DFT (r2SCAN) run on LaNi2Si2 in P4/nmm, (100) surface, 4.0 Å film finished: surface energy γ = 1.46 J/m^2
optB88-vdW run on trigonal Mo₂CoNi₂Si₄(112̄0) slab in P3̄m1, 7.5 Å film (remark: doubtful: it includes the strain energy of another functional's geometry) finished: surface energy γ = 1.99 J/m^2
PET-OMat-S (machine-learned potential) run on monoclinic Zr₂NiCu(0 0 1) slab in P2₁/m, 11.9 Å film finished: surface energy γ = 1.80 J/m^2
DFT (PBEsol) run on orthorhombic Zr₃N₂(0 1 0) slab in Immm, 9.0 Å film finished: surface energy γ = 1.75 J/m^2
DFT (PBEsol) run on tetragonal ScNb₂Si₂(1 0 0) slab in P4/mbm, 10.3 Å film finished: surface energy γ = 2.79 J/m^2
DFT (PBEsol) run on cubic Cs₂LiFeCl₆(1 1 0) slab in Fm3̄m, 10.6 Å film (remark: not the ground state) finished: surface energy γ = 0.18 J/m^2
HISS+SOC run on orthorhombic LuAu₃(1 0 0) slab in Pmmn, 9.8 Å film (remark: doubtful: it includes the strain energy of another functional's geometry) finished: surface energy γ = 1.15 J/m^2
DFT (r2SCAN) run on trigonal Nb₆C₅N(101̄0) slab in P3̄1m, 13.8 Å film finished: surface energy γ = 3.44 J/m^2